Simulation summary

Rb2NaP (rubidium sodium phosphide) (space group #194) by r²SCAN+rVV10 -> theoretical density 2.82 g/cc, formation energy with respect to competing phases -17 meV per atom, E_coh 1.96 eV per atom
α-AuSe (space group C2/m) by r²SCAN+rVV10 -> formation energy from the elements -0.08 eV per atom; vs measured: AuSe (α, C2/m): formation enthalpy = -1.9 kcal/mol (298 K)